First-principles data

Compound & System & Functional & Remark & Average ICOHP of the Cl-La bonds for added Cl coordinated to 3 La [eV] & ⟨ICOBI⟩(Cl–La), added Cl, CN_La = 3 \\
\hline
reconstructed hydroxylated hexagonal La$_2$O$_3$(0001) (OH-terminated) with 5.0 OH/nm² replaced by Cl & 1.20 nm² cell & r²SCAN+rVV10 & a rebuilt layer, which a real surface needn't reach; from a provisional projection & -2.26 & 0.35 \\